{"formula": "K2CdGeTe4", "sg": "I-42m", "xc": "GW (G0W0 from PBEsol)", "calculated direct gap Eg,dir [eV]": 1.671}
{"formula": "Ga2Al3P5", "sg": "Cm", "case": "+1.5% uniaxial strain along [100]", "xc": "HSE06", "calculated direct gap Eg,dir [eV]": 2.699, "median energy of optical transitions [eV]": 5.508}